compound, space group, case, theory, ⁵⁷Fe IS range over all sites [mm/s], ΔEQ(⁵⁷Fe) [mm/s]
Fe2VO5, C2/c, element: Fe, r2SCAN, 0.26, 2.62
LiFe(CN2)2, No. 58, element: Fe, r2SCAN, 0.00, 0.44